Q: What does r2SCAN+rVV10 give for a Si dangling bond back-bonded to three Si atoms near the HfO2/Si(001) interface (0.6 Å into the Si from interface 1, the upper (001) face of Si against HfO2, total charge 0, reaction: Si-H + H2O → Si-OH + H2) (remark: one path at one site in one model; not checked against measurements)?
A: The forward barrier is 1.72 eV, the reverse barrier is 1.55 eV and the reaction energy (final less initial state) is 0.17 eV.